DFT results

According to r²SCAN with HSE06 band edges, Mg on Cu's site in Cu2GaAlO4 [P-3m1] has a zero phonon line (hole capture at charge 0) of 2.45 eV, a relaxation energy (hole capture at charge 0) of 0.26 eV, a mean phonon energy (hole capture at charge 0) of 83 meV, a lower bound on the Huang Rhys factor (hole capture at charge 0) of 3.1, a classical barrier to nonradiative capture (hole capture at charge 0) of 4.72 eV and an emission peak if radiative (hole capture at charge 0) of 2.20 eV.
According to HSE06, a Sr atom occupying a K lattice site (Sr_K) in cubic cesium potassium antimonide (remark: further charges may be stable) has a transition level above valence band (+1/0) of 1.76 eV and a transition level below conduction band (+1/0) of 0.01 eV.
According to r²SCAN+rVV10, the trigonal W₂MoSe₆(0001) surface [P3m1, trigonal] (Se-terminated, with W, Se, Se and Mo beneath, from the bulk band edges) has an electron affinity of 3.98 eV.
At the r²SCAN+rVV10 level, the monoclinic AgInTeS(010) surface [Cc, monoclinic] (InTeS-terminated, with Ag beneath, from the bulk band edges) shows an electron affinity of 4.85 eV.
At the r²SCAN with HSE06 band edges level, an O atom occupying a F lattice site (O_F) in rhombohedral gallium fluoride (growth conditions giving the lowest defect formation energy) shows a formation energy with Fermi level in mid gap of 1.86 eV.
At the r²SCAN+rVV10 with HSE06 band edges level, an In atom occupying a Cd lattice site (In_Cd) in tetragonal HgCd₃Te₄ [P4̄m2, tetragonal] (defect at 2f (0.5, 0.5, 0.25), synthesis conditions under which it forms most readily) shows a formation energy with Fermi level in mid gap of -0.03 eV.
According to r²SCAN with HSE06 band edges, a F atom occupying a S lattice site (F_S) in monoclinic BiGaIr₂S₆ [P2₁/m, monoclinic] (Wyck. 2e, frac. coords 0.05 0.25 0.8, defect's lowest-energy growth limit) has a formation energy with Fermi level in mid gap of 1.39 eV.
According to r²SCAN+U, the monoclinic Co(BF₄)F(100) surface [C2/c, monoclinic] (F-terminated, with F and CoBF beneath) has a moment within spheres of topmost atoms (Co) of 2.57 μB.
According to HSE06, a random alloy of Be0.967V0.033Se [F-43m] has a calculated band gap of 2.11 eV.
At the r²SCAN+rVV10 with HSE06 band edges level, Ni on Ga's site in InGaAs2 [I-42d] shows a unpaired electrons (charge 0) of 3 and a unpaired electrons (charge -1) of 2.
At the r²SCAN+rVV10 level, the NaCl-type strontium selenide(210) surface (SrSe-terminated, with SrSe beneath, from the bulk band edges) shows an ionization potential of 4.83 eV.
According to r²SCAN, Hᵢ migration in alumina (Al₂O₃) (corundum, +1 charge state) (remark: this method missed its lab check) has a migration barrier (in all three dimensions) of 0.88 eV.
At the r²SCAN with HSE06 band edges level, K on Ba's site in BaCa2Si3O9 [P-1] (remark: further charges may be stable) shows an emission width at 300 K (electron capture at charge 0) of 0.82 eV.
According to r²SCAN+rVV10 with HSE06 band edges, a Cd vacancy defect (v_Cd) in wurtzite cadmium sulfide (growth conditions giving the lowest defect formation energy) has a formation energy with Fermi level at valence band top (charge +4) of 1.68 eV, a formation energy with Fermi level at valence band top (charge +3) of 1.62 eV, a formation energy with Fermi level at valence band top (charge +2) of 1.44 eV, a formation energy with Fermi level at valence band top (charge +1) of 2.31 eV, a formation energy with Fermi level at valence band top (charge 0) of 2.72 eV and a formation energy with Fermi level at valence band top (charge -1) of 3.40 eV.
At the r²SCAN with HSE06 band edges level, a Ta vacancy defect (v_Ta) in monoclinic KTaS₅ [P2₁/c, monoclinic] (at (0.04, 0.07, 0.74) on a 4e lattice site) (remark: further charges may be stable) shows a zero phonon line (electron capture at charge +1) of 1.78 eV, a relaxation energy (electron capture at charge +1) of 0.79 eV, a mean phonon energy (electron capture at charge +1) of 25 meV, a lower bound on the Huang Rhys factor (electron capture at charge +1) of 30.9, a classical barrier to nonradiative capture (electron capture at charge +1) of 0.32 eV and an emission peak if radiative (electron capture at charge +1) of 1.00 eV.
At the r²SCAN with HSE06 band edges level, As on Zr's site in monoclinic ZrO2 [P21/c] shows a zero phonon line (hole capture at charge 0) of 2.71 eV, a relaxation energy (hole capture at charge 0) of 1.71 eV, a mean phonon energy (hole capture at charge 0) of 40 meV, a lower bound on the Huang Rhys factor (hole capture at charge 0) of 42.9, a classical barrier to nonradiative capture (hole capture at charge 0) of 0.15 eV and an emission peak if radiative (hole capture at charge 0) of 1.00 eV.
According to r²SCAN, the orthorhombic TiW(001) surface [Pmmn, orthorhombic] (terminated by 2 Ti, with TiW beneath) has a work function of 4.58 eV.
At the r²SCAN with HSE06 band edges level, a Rh atom occupying a Si lattice site (Rh_Si) in orthorhombic disilicon dinitride oxide (Si₂ON₂) [Cmc2₁, orthorhombic] (growth conditions giving the lowest defect formation energy) shows a formation energy with Fermi level at valence band top (charge +1) of 5.07 eV, a formation energy with Fermi level at valence band top (charge 0) of 6.68 eV, a formation energy with Fermi level at valence band top (charge -1) of 9.64 eV, a formation energy with Fermi level at valence band top (charge -2) of 14.11 eV and a formation energy with Fermi level at valence band top (charge -3) of 19.23 eV.
At the r²SCAN level, the vacancy–B complex (v_Ga–B_Ga) in zinc-blende gallium arsenide [F4̄3m, cubic] (remark: B_Ga–v_Ga can rearrange into a lower defect) shows a transition level above valence band (-1/-2) of 0.34 eV and a transition level above valence band (-2/-3) of 0.60 eV.
According to r²SCAN, the orthorhombic SrEr₂S₄(001) surface [Pnma, orthorhombic] (S-terminated, with S and Sr beneath) has a surface energy of 0.73 J/m².
At the r²SCAN level, a (211)-oriented surface of cubic manganese (Mn) [I4̄3m, cubic] (terminated by 6 Mn, with 2 Mn beneath) shows a work function of 3.95 eV. When Mn (I-43m) is measured, the work function is 4.15 eV.
According to DD-RSH-CAM, an I vacancy defect (v_I) in rhombohedral bismuth triiodide (remark: further charges may be stable) has a transition level above valence band (+1/-1) of 2.01 eV and a transition level below conduction band (+1/-1) of 1.50 eV.
According to r²SCAN, monoclinic Ba₃B₆O₁₁F₂ [P2₁, monoclinic] has an energy above hull of 0.0 meV/atom, a cohesive energy of 6.51 eV/atom and a density of 4.31 g/cm³.
According to r²SCAN+U on a learned potential's paths, vacancy-mediated Pr self-diffusion in trigonal PrCrTeO₆ [P3̄1c, trigonal] (ion charge: 3, path: the easiest that leads in all three directions) has a migration barrier in all three directions of 5.16 eV.